The recoil ejection of H from the surface of HCl-modified H-Si(111) (originally one H on each top Si, 3.5 HCl/nm² added) (T = 0 K, cell area A = 1.15 nm², E_recoil = 4.468 eV, outward and ⊥ surface, H bound to 1 surface Si, height −0.20 Å relative to the topmost atom, single trajectory) was studied in r²SCAN molecular dynamics, where its elevation of H relative to its starting height at an elapsed time of 1.88 fs equals 0.54 Å, its elevation of H relative to its starting height at an elapsed time of 4.04 fs equals 1.06 Å, its elevation of H relative to its starting height at an elapsed time of 6.77 fs equals 1.56 Å, its elevation of H relative to its starting height at an elapsed time of 10.32 fs equals 2.01 Å and its elevation of H relative to its starting height at an elapsed time of 16.21 fs equals 2.53 Å. Within r²SCAN molecular dynamics, the recoil ejection of H from the surface of (001) surface of aminated monoclinic HfO2 with bridge-bonded NH2 (3.8 nm⁻²) and bridge-bonded OH (3.8 nm⁻²) (T = 0 K, cell area A = 1.06 nm², E_recoil = 6.002 eV, outward and ⊥ surface, H bound to 1 surface O, height −1.39 Å relative to the topmost atom, single trajectory) is found to have an elevation of H relative to its starting height at an elapsed time of 40.21 fs of 3.51 Å.